DFT results

When the Al_Si–Al_Si center in diamond cubic silicon (ground-state structure at each charge state q) is calculated with HSE06 hybrid DFT, the lowest eigenvalue of the elastic dipole tensor in charge state -1, with the Fermi level at the VBM (positive for lattice expansion) is 2.0 eV, the second-largest principal value of the elastic dipole tensor Pij at q = -1 with the Fermi level at the valence band edge (positive sign for expansion) is 9.2 eV and the P_max(q = -1, EF = E_VBM), largest eigenvalue of the elastic dipole tensor (positive = expansion) is 9.2 eV. We ran HSE06 on r²SCAN geometries on an In atom (bonded to 5 O; 3.50 Å from the defect) at an O vacancy holding one H (charge +1; as H on metal; the missing O was bonded to 1 In, 1 Ga and 2 Zn; nearest metals Ga at 1.9 Å, Zn at 2.1 Å, Zn at 2.5 Å, In at 2.6 Å and Ga at 3.5 Å) in amorphous InGaZnO4 (cooled at 3 K/ps) (remark: such values missed their lab check, which had only other elements; a learned potential made the glass) and found that its ¹¹⁵In NQCC (C_Q) is 191 MHz. When Cl transfer from TiCpCl3* to AlCl3* to form TiCpCl2* and AlCl4* on Al-terminated Al3Ti(110) is calculated with harmonic transition-state theory on RPBE//rev-vdW-DF2 (remark: a lower path, on which other bonds change too, may exist), the log10(kf/s⁻¹) at 200 °C, per site at unit coverages is 0.0, the log10(kf/s⁻¹) at 300 °C, per site at unit coverages is 2.0, the log10(kf/s⁻¹) at 400 °C, per site at unit coverages is 3.4 and the base-10 logarithm of the per-site reverse rate constant in s⁻¹ at 300 °C and unit coverages is 3.8. We ran rev-vdW-DF2 on the reaction Co(tmeda)* → Co* + tmeda* on Si-terminated CoSi2(111) (tmeda: tetramethylethylenediamine) and found that its length of the breaking Co-N bond in the transition state is 2.97 Å, its imaginary frequency of the transition state (magnitude, rigid slab) is 60 cm-1, its net Bader charge of the adsorbate at the transition state is -0.22 e and its ZPVE correction to the forward barrier height is -0.03 eV. We ran transition-state theory on HSE06-D3(BJ)//r²SCAN+rVV10 on the reaction [C8H17S]* + MoO2Cl2 → Cl* + [C8H17S]MoO2Cl at a full inhibitor layer of 1-octanethiol (bound by OctSH + OH* → C8H17S* + H2O; 4.5 per nm²) on amorphous Al2O3 surface with an OH density of 7.2 nm⁻² (1.11 nm² periodic slab, gas held at 10 Pa) (remark: not checked against measurements; one patch of a glass that a learned potential made; the slab has a lower form; with estimated vibrations) and found that its Arrhenius-form activation energy for release of the gaseous product from the surface at 400 °C is 1.17 eV and its decadic logarithm of the rate constant for release of the gaseous product from the surface in s⁻¹ at 400 °C is 10.7. When gaseous TaCpCl4⁻ (doublet, anion of: tetrachloro(cyclopentadienyl)tantalum) is calculated with ωB97X-D3(BJ), the Hirshfeld charge of the tantalum atom is 0.43 e, the Hirshfeld fragment charge of Cp is -0.15 e, the Hirshfeld partial charge on each chlorine atom is -0.32 e, the Hirshfeld spin density on Ta is 0.69, the Cp spin population (Hirshfeld) is 0.14 and the integrated spin density on each Cl atom (Hirshfeld partitioning) is 0.05. When the gas-phase dissociation ZrCl3(OSiMe3) → ZrCl3 + OSiMe3 is calculated with B2GP-PLYP-D3(BJ)//ωB97X-D3(BJ) (remark: not checked against measurements), the bond dissociation energy D_0 is 5.97 eV. When V_Li in Al3Li (#221) is calculated with GGA-PBEsol (remark: the same calculation in r2SCAN missed its lab check on diffusion in compounds), the effective defect formation energy in the stoichiometric compound at 300 °C is 0.66 eV. We ran r²SCAN+rVV10 on individual Mn atom on free-standing graphene with a pore-6 defect (six atoms of one ring removed) and 6 O substitutionals on the rim sites (at the top of the penetration barrier) and found that its deformation energy of the sheet is 1.32 eV. When a (2-1-10) slab of ruthenium (#194) (vicinal surface without reconstruction, (10-10) terraces ending in two closely spaced planes, edge termination most favoured by PBEsol, whose most undercoordinated atom is 7-coordinate Ru) is calculated with RPBE on rescaled PBEsol geometries (remark: not checked against measurements), the surface energy γ is 3.1 J/m2. We ran HISS on H interstitial near the interface of coherent Si0.75Ge0.25 on Si(001) (8.3 Å deep in Si0.75Ge0.25 from interface 1, bonded to 2 Si in the +1 charge state and to 1 Si in the -1 state) (remark: one site in one model; a metastable level in HSE06; the same calculation in HSE06 missed its lab check) and found that its E(+1/0) − EV, with EV of Si0.75Ge0.25 is 0.95 eV and its E(0/-1) − EV, with EV of Si0.75Ge0.25 is 0.47 eV. We ran r²SCAN+rVV10//rev-vdW-DF2 on AlF2 adsorbed on Pt(111) (remark: the same calculation in rev-vdW-DF2 missed its lab check) and found that its formation energy relative to Al(s), HF(g) and H2(g) is -4.64 eV. We ran r2SCAN meta-GGA on InP (F-43m) with Se replacing 3.7% of the P atoms (7.3×10²⁰ cm⁻³) (ordered array of charge-neutral dopants, undoped lattice constants from r2SCAN+rVV10) (remark: not checked against measurements; rough, as the carriers share unlike valleys) and found that its mean stress-free linear lattice strain is 0.372 %, its (Δa/a)/N_dopant is 5.12 Å³ and its calculated band gap change due to dopant-induced lattice strain alone is -0.065 eV. We ran optB88-vdW//rev-vdW-DF2 on SiH2N(C(CH3)(NCH3))(CH3) adsorbed on Sc/Si-terminated ScSi(010) (axes c < a < b) (remark: the same calculation in rev-vdW-DF2 missed its lab check; the program warned about an electronic state) and found that its formation energy w.r.t. CH4(g) + NH3(g) + SiH4(g) + H2(g) is 1.93 eV. We ran r²SCAN ΔSCF on r²SCAN+rVV10 geometries on a surface O atom (bonded to 2 H and Zn; donating 2 H bonds to O; 0.6 Å above the adsorbate-free surface's top heavy atom) beside reacted BCl3 (split into BCl (on O) and 2 × Cl (on Zn)) on hydroxylated (0001) slab of wurtzite ZnO (bridging OH: 5.6 nm⁻²) (0.92 nm⁻² coverage) (remark: its lab check passed, but had no case like this; the slab has an unscreened polarization field; the slab's own field lowers the top's lines by roughly 0.2 eV against the substrate's; other products may be lower) and found that its oxygen 1s ionisation energy referred to the adsorbate-free surface's vacuum level after calibration against a single measured line is 536.14 eV, its O 1s core-level shift with respect to the substrate line is 2.87 eV and its O 1s XPS shift due to initial-state effects, measured from the substrate's own peak is 1.02 eV. We ran B2GP-PLYP-D3(BJ)//ωB97X-D3(BJ) on gaseous InClBr2 (name: dibromochloroindium) (remark: not checked against measurements) and found that its vertical ionization energy is 10.95 eV, its adiabatic ionization potential is 10.29 eV, its electron affinity at the fixed neutral geometry is 1.25 eV, its adiabatic electron affinity (EA_a) is 2.42 eV and its negative-ion vertical detachment energy is 3.37 eV.